Simulation summary

a-InGaZnO (In:Ga:Zn = 2:3:1), Zn atom (bonded to 4 O; 3.71 Å from the defect) at an O vacancy with one H 2.0 Å away (charge -1; as H on metal; the missing O was bonded to 1 In and 2 Ga; the metals nearest to the vacant site are In at 1.5 Å, Ga at 2.0 Å, Ga at 2.6 Å, Zn at 3.3 Å and Ga at 3.4 Å) by DFT (r2SCAN) (remark: not checked against measurements; a learned potential made the glass; it may ionize in a larger cell; metals trap two of the electrons, and in HSE06 such forms are almost never as stable as charge +1; without the cell's charged background, about 0.2 eV higher per unit of positive charge; with the core hole its sign may differ) -> initial-state Zn 1s binding-energy shift (relative to its element's mean in the defect-free film) 0.26 eV, initial-state Zn 1s binding-energy shift (relative to the same atom without the defect) -0.02 eV
monoclinic HfO2(-111) fluorinated to 18.3 F atoms/nm², surface O atom (bonded to 3 Hf; 3.2 Å below the adsorbate-free surface's top heavy atom; one of 2 alike) beside intact adsorbed Hf(NEtMe)4, coverage = 0.76/nm2 by HSE06 ΔSCF on r2SCAN+rVV10 geometries (remark: its lab check passed, but had no case like this; the surface is metastable, as it has a lower form; a bond of the surface opens) -> core-level O 1s binding energy (from the vacuum level of the adsorbate-free surface, calibrated to one measured line) 537.79 eV, core-level O 1s binding-energy shift (relative to the substrate's own line) -0.15 eV
gallium antimonide in F-43m, (111)[11-2] shear at a constant hydrostatic pressure of 8 GPa, other stress components relaxed, stress and strain relative to the hydrostatic state by DFT (r2SCAN) -> strain enthalpy (at 21% shear strain) 75.7 meV/atom, strain enthalpy (at 24.5% shear strain) 94.6 meV/atom, strain enthalpy (at 28% shear strain) 113.2 meV/atom
aqueous cleavage of the Sn-O bond of Sn(OH)3-OSn(OH)2CH3 (a cluster model of a tin-oxo resist) by HF with H3O⁺, 1 M pre-complexed etchant, +3 explicit H2O, new metal-ligand bond forms first by ωB97M-V/C-PCM//B3LYP-D4 (remark: this method missed its lab check; includes the metal's uptake of water; the metal may hold too few waters; forms with a further bridge, which can be much lower, were left out) -> Gibbs energy of the reactant complex relative to the separated reactants (25 °C) -101.0 kJ/mol, Gibbs energy of the first transition state relative to the separated reactants (Sn-F forms and H transfer, 25 °C) -62.1 kJ/mol, Gibbs energy of the intermediate relative to the separated reactants (with the bond whole and a new group other than water on the metal, 25 °C) -138.6 kJ/mol, Gibbs energy of the second transition state relative to the separated reactants (Sn-O breaks, 25 °C) -84.7 kJ/mol, Gibbs energy of the product complex relative to the separated reactants (25 °C) -119.2 kJ/mol
NH4⁺-assisted cleavage by F⁻ of the Si–O bond in a Si(OSiH3)3-OSiH3 cluster representing SiO2 in water, explicit solvation by 3 extra waters, 1 molar etchant in preassociated form, associative channel by ωB97M-V/SMD//B3LYP-D4 (remark: this method missed its lab check) -> gas-phase electronic part of the Gibbs energy barrier at 25 °C -22.2 kJ/mol, continuum solvation part of the Gibbs energy barrier at 25 °C 21.3 kJ/mol, zero-point part of the Gibbs energy barrier at 25 °C 11.1 kJ/mol, thermal enthalpy part of the Gibbs energy barrier at 25 °C -4.2 kJ/mol, entropic (-TΔS) part of the Gibbs energy barrier at 25 °C 72.3 kJ/mol
glassy Ga2O3, Ga atom (bonded to 5 O; 2.94 Å from the defect) at an O vacancy holding two H (charge 0; as two H on metals; the missing O was bonded to 3 Ga; nearest metals Ga at 1.9 Å, Ga at 2.2 Å, Ga at 2.6 Å, Ga at 2.7 Å and Ga at 2.9 Å) by HSE06 on r2SCAN geometries (remark: such values missed their lab check; a learned potential made the glass) -> quadrupole coupling C_Q of ⁷¹Ga 16.7 MHz
amorphous InZnO_x (In/Zn = 2/1), O atom (bonded to 2 In and 1 Zn; 2.77 Å from the defect) at interstitial H (charge -1; as H on metal; nearest metals Zn at 2.0 Å, In at 2.0 Å, Zn at 2.0 Å, Zn at 2.3 Å and Zn at 3.1 Å) by DFT (r2SCAN) (remark: such values missed their lab check; a learned potential made the glass; it may ionize in a larger cell; usually not the lowest form at this charge) -> quadrupole coupling C_Q of ¹⁷O 4.39 MHz, field-gradient asymmetry η 0.83
cristobalite-like germanium diselenide in I-42d, Ba_Ge defect by hybrid DFT (HSE06) (remark: a charge may not be stable; the host's gap may be too narrow) -> transition level above valence band (+2/+1) 0.61 eV, transition level below conduction band (+2/+1) 1.83 eV, transition level above valence band (+1/0) 0.70 eV, transition level below conduction band (+1/0) 1.75 eV